Q: What does PBE0-D3(BJ)//ωB97X-D3(BJ) give for the gas-phase dissociative ionization e⁻ + TaF4(NHMe) → TaF3(NHMe)⁺ + F + 2 e⁻ (remark: not checked against measurements)?
A: The thermochemical threshold Eth(0 K) is 12.59 eV.

Task: estimate the r²SCAN-D4//ωB97X-D3(BJ) result for the gas-phase dissociative electron attachment e⁻ + Mg(NH2)(NEtMe) → Mg(NH2) + NEtMe⁻ (remark: not checked against measurements).
Answer: thermochemical threshold Eth(0 K) 2.18 eV

Task: estimate the PBE0-D3(BJ)//ωB97X-D3(BJ) result for the gas-phase dissociative ionization e⁻ + Ta(O)Me → TaMe + O⁺ + 2 e⁻ (remark: not checked against measurements).
Answer: thermochemical threshold Eth(0 K) 21.81 eV

Task: estimate the B2GP-PLYP-D3(BJ)//ωB97X-D3(BJ) result for the gas-phase dissociative ionization e⁻ + Mo(NtBu)2Br2 → Mo(NtBu)2Br⁺ + Br + 2 e⁻ (remark: not checked against measurements).
Answer: thermochemical threshold Eth(0 K) 10.81 eV